At the r²SCAN level, monoclinic Zr4PSe5 (space group C2/m) shows a mean Bader basin volume (Zr) of 13.8 Å³, a mean Bader basin volume (P) of 23.8 Å³ and a mean Bader basin volume (Se) of 30.6 Å³. According to r2SCAN+U, CaNiRhO4 (space group C2/c) has a net magnetic moment of 0.14 μB/atom. At the r²SCAN level, tetragonal LaRh2In2 (space group P4/nmm) shows a formation energy of -0.64 eV/atom. According to r²SCAN, Hf5TaFe4 (space group P4/mmm) has a largest spin moment within a sphere of 1.15 μB. At the r2SCAN+U level, monoclinic LaPu2O6 (space group Cm) shows a mean Bader charge (La) of 2.17 e, a mean Bader charge (Pu) of 2.57 e and a mean Bader charge (O) of -1.22 e. At the r²SCAN level, tetragonal LaCoRhAs2 (space group P4/nmm) shows a reflectance (450 nm) of 40 %, a reflectance (550 nm) of 40 %, a reflectance (633 nm) of 42 % and a reflectance (650 nm) of 43 %. At the r²SCAN level, V3Cr2Mn (space group P4/mmm) shows an elastic constant (C11) of 251 GPa, an elastic constant (C12) of 34.3 GPa, an elastic constant (C13) of 52.0 GPa, an elastic constant (C33) of 261 GPa, an elastic constant (C44) of 45.6 GPa and an elastic constant (C66) of 53.1 GPa. At the r2SCAN shifted to the HSE06 gap level, monoclinic Ca4PS2Br (space group P2/m) shows a calculated onset above band gap of 0.36 eV, an onset of direct absorption at 10 per μm of 3.08 eV, a direct absorption at 589 nm of 1.6 per μm and an efficiency of an ideal solar cell 0.5 μm thick by direct absorption of 23.1 %. According to r2SCAN+rVV10, triclinic NbS2ICl (space group P-1) has a nearest neighbours (S–S) of 2.02 Å, a nearest neighbours (Nb–S) of 2.47 Å, a nearest neighbours (Nb–Cl) of 2.57 Å and a nearest neighbours (Nb–I) of 2.96 Å. At the r2SCAN shifted to the HSE06 gap level, orthorhombic Ba5HfN4F2 (space group Amm2) shows a calculated onset above band gap of 0.37 eV, an onset of direct absorption at 10 per μm of 3.02 eV, a direct absorption at 589 nm of 0.93 per μm and an efficiency of an ideal solar cell 0.5 μm thick by direct absorption of 16.7 %. At the r²SCAN level, β-W shows a formation energy of 0.11 eV/atom. According to r²SCAN, orthorhombic Ni5Ga (space group Cmmm) has a plasma frequency of 4.80 eV, a rms Fermi velocity of 3.70 ×10⁵ m/s, a resistivity times mean free path of 10.0 ×10⁻¹⁶ Ω m², a lowest plasma frequency of 4.53 eV, a highest plasma frequency of 5.11 eV and a resistivity times mean free path along best axis of 9.10 ×10⁻¹⁶ Ω m². According to r2SCAN+rVV10 shifted to the HSE06 gap, rhombohedral Ir(SH)S (space group R3m) has a refractive index at 589 nm (across c) of 3.08 and a refractive index at 589 nm (along c) of 2.79. According to r²SCAN, monoclinic YAg2O4 (space group C2/c) has an elastic constant (C11) of 211 GPa, an elastic constant (C12) of 105 GPa, an elastic constant (C13) of 113 GPa, an elastic constant (C22) of 291 GPa, an elastic constant (C23) of 115 GPa and an elastic constant (C33) of 205 GPa. According to r²SCAN, Hf3Pd4Sb4 (space group Pm) has a formation energy of -0.65 eV/atom. At the r2SCAN+rVV10 level, rhombohedral Cs3Ce3SnSe8 (space group R-3m) shows a volume of 35.6 Å³/atom.